First-principles data

crystal; symmetry; case; method; DOS within ~0.4 eV of EF [states/eV per atom]
In₂ScSe₂Si; C2/c; at 1 GPa; DFT-PBEsol; 0.324